Computed values

## monoclinic Cu-Zr compound CuZr2 (C2/m), biaxially strained by -3.6% in the (010) plane, cell otherwise fixed
r2SCAN+rVV10 results
density of states within about 0.2 eV of the Fermi level: 0.891 states/eV per atom

## tetragonal VF2Cl (P4/mmm), biaxially strained by +1.5% in the (110) plane, cell otherwise fixed
PBE results
density of states within about 0.2 eV of the Fermi level: 0.887 states/eV per atom
mean Fermi velocity: 1.590 10⁵ m/s
spin polarisation near the Fermi level: 100 %
largest spin moment on one atom: 1.815 μB
mean in-plane stress, positive in tension: 2.571 GPa